DFT results

| Crystal | Method | Remark | Result |
|---|---|---|---|
| P63/mmc La(0001) on P63/mmc MoTe2(0001) | r2SCAN+rVV10 | this method failed a lab check: work of separation | work of separation 1.15 J/m² |
| Nb2B3(010) [Cmcm] covered by PdCoO2(01-15) [R-3m] | r2SCAN+rVV10 | - | work of separation 3.95 J/m²; shortest distance across 2.12 Å; contact potential 0.19 eV |
| TiN(001) on V-ended V3Si(001) (A15 structure) | r2SCAN+rVV10 | - | work of separation 2.84 J/m²; work of adhesion (at most twice the metal's surface energy) 2.84 J/m²; contact angle 54 degrees; spacing 1.84 Å |
| MgO(100) [Fm-3m] covered by ZrB2(10-11) [P6/mmm] | r2SCAN+rVV10 | this method failed a lab check: work of separation | work of separation 1.19 J/m² |